{"compound": "an O vacancy near the interface of amorphous ZrO2 on amorphous Al2O3", "system": "5.2 Å into the amorphous Al2O3 from interface 2, at a site bonded to 3 Al", "method": "TASK", "remark": "one site in one model; shallow levels aren't counted; a lower structure may be missing", "stable charge with the Fermi level at the VBM of amorphous ZrO2 [e]": 2, "stable charge with the Fermi level at the CBM of amorphous ZrO2 [e]": 0.00}